We ran LAK on r²SCAN geometries on an O atom (bonded to 1 In, 1 Ga and 1 Zn; to 1 Ga and 2 Zn without the defect; 2.64 Å from the defect) at an O vacancy holding one H (charge +1; as H on metal; the missing O was bonded to 2 In and 2 Zn; nearest metals Zn at 1.7 Å, In at 2.3 Å, Zn at 2.4 Å, In at 2.8 Å and Zn at 4.3 Å) in reduced-density amorphous InGaZnO₄ (ρ = 5.24 g cm⁻³) (remark: such values missed their lab check; a learned potential made the glass; includes a lasting rearrangement of the glass) and found that its nuclear quadrupole coupling constant C_Q of ¹⁷O is 4.11 MHz.